First-principles data

According to HISS, N on O's site in amorphous In-Ga-Zn oxide (In:Ga:Zn = 1:1:2) (at an O site originally bonded to Zn at 1.98 Å, In at 2.11 Å, Zn at 2.13 Å, In at 2.21 Å, Fermi level at the conduction band minimum, against ½N2 and ½O2) (remark: a learned potential made the glass; not checked against measurements, and a related check on crystals missed; one site in one model) has a formation energy (charge +1) of 6.24 eV and a formation energy (charge -1) of 3.60 eV. According to r²SCAN, In_Ga at the (0001) extrinsic stacking fault in hexagonal GaN (P6₃mc) (net charge 0 e) (remark: not checked against measurements) has a segregation energy (on the site nearest the fault plane, negative if bound) of 0.010 eV, a segregation energy (on the lowest site near the fault, negative if bound) of -0.002 eV and a change in the fault energy per 1% of sites (estimated for a dilute random solution) of 1.1 mJ/m².